Computed values

DFT (r2SCAN) run on cubic ordered Ga0.25Sc0.75N (P-43m), neutral interstitial fluorine, 32-atom cell, from the pure elements (remark: doubtful: it includes the strain energy of another functional's geometry) finished: formation energy = -1.54 eV
PBE+D3(BJ) run on GeAsSe, neutral selenium-on-germanium antisite defect (site 1 of 2) in a sheet, 24-atom cell, from the pure elements finished: formation energy = 1.96 eV
DFT-PBEsol run on cubic Fe3Mn (Pm-3m), neutral interstitial carbon, 32-atom cell, Fe-rich (remark: doubtful) finished: formation energy = 0.12 eV
DFT (LDA) run on ZrTiO4 (Pmc21), neutral O vacancy (next to 2 Zr), 24-atom cell, from the pure elements (remark: doubtful: it includes the strain energy of another functional's geometry) finished: formation energy = 6.70 eV
PET-MAD-S 1.6 (machine-learned potential) run on monoclinic Hf2CN (C2/m), neutral hafnium-site vacancy (site 2 of 3), 24-atom cell, from the pure elements finished: formation energy = 6.17 eV
r2SCAN+rVV10 run on monoclinic SiGe2N4 (P2_1/m), neutral germanium-site vacancy (site 2 of 2), 28-atom cell, from the pure elements (remark: doubtful: it includes the strain energy of another functional's geometry) finished: formation energy = 9.65 eV
DFT-PBE run on rhombohedral ordered Sn0.125Ge0.25Si0.625 (R3m), neutral tin-site vacancy, 32-atom cell, from the pure elements (remark: doubtful) finished: formation energy = 2.12 eV
DFT-PBE run on Hf2CSn MAX phase, neutral interstitial oxygen, 32-atom cell, from the pure elements (remark: doubtful) finished: formation energy = -2.31 eV
DFT (r2SCAN) run on hexagonal Nb3CrS6 (P6_322), neutral chromium-site vacancy, 40-atom cell, from the pure elements (remark: doubtful: it includes the strain energy of another functional's geometry) finished: formation energy = 2.13 eV
PET-OMat-S (machine-learned potential) run on rutile-type silica, neutral oxygen-site vacancy, 24-atom cell, Si-rich finished: formation energy = 2.45 eV
PBE+D3(BJ) run on trigonal ordered GaSe0.875S0.125 (P3m1), neutral interstitial hydrogen, 48-atom cell, from the pure elements finished: formation energy = 1.53 eV
DFT (r2SCAN) run on cubic sodium bismuthide, neutral bismuth-site vacancy, 32-atom cell, Bi-rich (remark: doubtful) finished: formation energy = 2.86 eV
DFT (r2SCAN) run on orthorhombic ordered Hf0.75Zr0.25O2 (Amm2), neutral oxygen-site vacancy (site 5 of 6), 24-atom cell, from the pure elements (remark: doubtful: it includes the strain energy of another functional's geometry) finished: formation energy = 6.50 eV
DFT-PBEsol run on SrHfCu10 (P6/mmm), neutral Cu vacancy (site 3 of 3), 36-atom cell, from the pure elements finished: formation energy = 0.32 eV
DFT-PBE run on orthorhombic Ti3Sr2BaO9 (Cmmm), neutral oxygen-site vacancy (site 2 of 4), 30-atom cell, from the pure elements finished: formation energy = 5.19 eV
MACE-MPA-0 (machine-learned potential) run on ZrTiS2Se2 (P-3m1), neutral Se vacancy, 24-atom cell, from the pure elements (remark: doubtful: it includes the strain energy of another functional's geometry) finished: formation energy = 1.74 eV
DFT-PBEsol run on Sn2ZrS6, neutral sulfur-site vacancy (next to 2 Sn and 1 Zr) in a sheet, 27-atom cell, from the pure elements finished: formation energy = 1.57 eV
DFT (r2SCAN) run on triclinic Nb3Ta3Hf2C8 (P1), neutral carbon-site vacancy (site 5 of 8), 32-atom cell, from the pure elements finished: formation energy = 1.22 eV
DFT (r2SCAN) run on tetragonal PbGeSi14 (P-42m), neutral silicon self-interstitial, 32-atom cell, from the pure elements (remark: doubtful: it includes the strain energy of another functional's geometry) finished: formation energy = 3.21 eV
DFT-PBE run on rhombohedral Al4Ni (R-3m), neutral aluminum-site vacancy (3-fold site), 35-atom cell, Al-rich finished: formation energy = 1.49 eV
revTPSS run on monoclinic ordered WGe0.5Si1.5 (P2/m), neutral germanium-on-silicon antisite defect (next to 1 Ge, 4 Si and 5 W), 24-atom cell, from the pure elements (remark: doubtful: it includes the strain energy of another functional's geometry) finished: formation energy = 0.66 eV
DFT (LDA) run on orthorhombic Al12NbTaTi2 (Pmmm), neutral titanium-site vacancy, 32-atom cell, from the pure elements (remark: doubtful: it includes the strain energy of another functional's geometry) finished: formation energy = 2.82 eV
SevenNet-l3i5 (machine-learned potential) run on rhombohedral antimony, neutral interstitial nitrogen, 32-atom cell, from the pure elements finished: formation energy = 1.92 eV
rev-vdW-DF2 run on hexagonal WTaTe4 (P-6m2), neutral tungsten-site vacancy, 24-atom cell, from the pure elements finished: formation energy = 2.24 eV